Calculated properties

ωB97M-V//ωB97X-D3(BJ) gives the gas-phase dissociation MnMe(CO)2⁺ → Mn(CO)2 + CH3⁺ (remark: not checked against measurements) a dissociation energy at 0 K of 5.79 eV.

ωB97M-V//ωB97X-D3(BJ) gives the gas-phase dissociation Y(SMe)3⁻ → Y(SMe)2 + SMe⁻ (remark: not checked against measurements) a dissociation energy at 0 K of 2.98 eV.

ωB97M-V//ωB97X-D3(BJ) gives the gas-phase dissociation Si2H5(NiPr2)⁻ → SiH3SiH2N(CH(CH3)2)CHCH3⁻ (rearranged) + CH3 (parent molecule: (diisopropylamino)disilane) (remark: not checked against measurements; the ion is at best metastable) a dissociation energy at 0 K of 1.44 eV.

ωB97M-V//ωB97X-D3(BJ) gives the gas-phase dissociation NHMe⁻ → CH3⁻ + NH (parent molecule: methylaminyl radical) (remark: not checked against measurements) a dissociation energy at 0 K of 3.69 eV.

ωB97M-V//ωB97X-D3(BJ) predicts that the gas-phase dissociation SiMe3I⁺ → SiMe3 + I⁺ (remark: not checked against measurements) has a dissociation energy at 0 K of 5.10 eV.

ωB97M-V//ωB97X-D3(BJ) predicts that the gas-phase dissociation TiCpF2⁻ → TiF2 + Cp⁻ (remark: not checked against measurements; a ground state's spin is unsure) has a dissociation energy at 0 K of 2.93 eV.

ωB97M-V//ωB97X-D3(BJ) predicts that the gas-phase dissociation CF3CH=CHF⁻ → CF3CCHF + H⁻ (parent molecule: (E)-1,3,3,3-tetrafluoropropene) (remark: not checked against measurements; the ion is at best metastable) has a dissociation energy at 0 K of 3.89 eV.

ωB97M-V//ωB97X-D3(BJ) predicts that Re(OH)3⁺ formation via neutral loss of OH from Re(OH)4⁺ in the gas phase (remark: not checked against measurements; a ground state's spin is unsure) has a dissociation energy at 0 K of 3.73 eV.

ωB97M-V//ωB97X-D3(BJ) predicts that the InF⁺ + F dissociation pathway of isolated InF2⁺ (remark: not checked against measurements) has a dissociation energy at 0 K of 3.57 eV.

ωB97M-V//ωB97X-D3(BJ) predicts that the HfCl2(NH3)⁺ + Cl dissociation pathway of isolated HfCl3(NH3)⁺ (remark: not checked against measurements) has a dissociation energy at 0 K of 5.30 eV.

ωB97M-V//ωB97X-D3(BJ) predicts that the gas-phase dissociation SiMe3(OiPr)⁺ → SiMe3 + OiPr⁺ (rearranged) (remark: not checked against measurements) has a dissociation energy at 0 K of 1.64 eV.

ωB97M-V//ωB97X-D3(BJ) predicts that the gas-phase dissociation GeCl2(NHMe2)⁺ → GeCl(NHMe2) + Cl⁺ (remark: not checked against measurements) has a dissociation energy at 0 K of 8.83 eV.

ωB97M-V//ωB97X-D3(BJ) gives the gas-phase dissociation TeCl(OMe)⁺ → TeCl + OCH3⁺ (rearranged) (remark: not checked against measurements) a dissociation energy at 0 K of 0.96 eV.

ωB97M-V//ωB97X-D3(BJ) predicts that the gas-phase dissociation TiOCl⁺ → TiO + Cl⁺ (remark: not checked against measurements) has a dissociation energy at 0 K of 9.52 eV.

ωB97M-V//ωB97X-D3(BJ) predicts that the CF2Br⁺ + Br dissociation pathway of isolated CF2Br2⁺ (remark: not checked against measurements) has a dissociation energy at 0 K of 0.39 eV.

ωB97M-V//ωB97X-D3(BJ) gives the formation of CBrI2⁺ by gas-phase elimination of atomic I from the rearranged molecular ion CBrI3⁺ (remark: not checked against measurements) a dissociation energy at 0 K of 0.10 eV.

ωB97M-V//ωB97X-D3(BJ) gives the gas-phase dissociation BEtCl2⁻ → BEtCl⁻ + Cl (remark: not checked against measurements; the ion is at best metastable) a dissociation energy at 0 K of 4.51 eV.

ωB97M-V//ωB97X-D3(BJ) predicts that the gas-phase dissociation GaMe2(iBu)⁻ → GaMe2⁻ + iBu (remark: not checked against measurements; the ion is at best metastable) has a dissociation energy at 0 K of 1.99 eV.

ωB97M-V//ωB97X-D3(BJ) gives the gas-phase dissociation IrFCl2⁻ → IrCl2 + F⁻ (remark: not checked against measurements) a dissociation energy at 0 K of 3.19 eV.

ωB97M-V//ωB97X-D3(BJ) gives the breakup of the free negative ion CI2⁻ into CI⁻ and I fragments (remark: not checked against measurements) a dissociation energy at 0 K of 2.45 eV.

ωB97M-V//ωB97X-D3(BJ) gives the gas-phase dissociation InMe3(NMe3)⁺ → InMe2(NMe3)⁺ + CH3 (remark: not checked against measurements) a dissociation energy at 0 K of 0.41 eV.

ωB97M-V//ωB97X-D3(BJ) gives TiF3⁺ formation via neutral loss of NH2 from TiF3(NH2)⁺ in the gas phase (remark: not checked against measurements) a dissociation energy at 0 K of 2.75 eV.

ωB97M-V//ωB97X-D3(BJ) predicts that the breakup of the free negative ion TaOCl3⁻ into TaCl3⁻ and O fragments (remark: not checked against measurements; a ground state's spin is unsure) has a dissociation energy at 0 K of 8.32 eV.

ωB97M-V//ωB97X-D3(BJ) gives the SiO⁺ + Cl dissociation pathway of isolated SiOCl⁺ (remark: not checked against measurements) a dissociation energy at 0 K of 3.99 eV.